Calculated properties

At the HSE06 level, an interstitial H atom complexed with a Mg-for-Ga substitution (Hᵢ–Mg_Ga) in gallium arsenide (GaAs) (charge -1, spin 1/2, about Cs symmetry, nucleus: As with 4 Ga at 2.44 to 2.46 Å, 5.73 Å from the atom with the most spin) (remark: this charge is never the stable one; not fully relaxed; the isotropic part lacks core polarization; in a test radical the isotropic part was over 25% off the all-electron value) shows a smallest-magnitude principal value of the ⁷⁵As hyperfine tensor of 194 MHz, an intermediate-magnitude principal value of the ⁷⁵As hyperfine tensor of 200 MHz and a ⁷⁵As principal hyperfine coupling constant of largest magnitude of 246 MHz.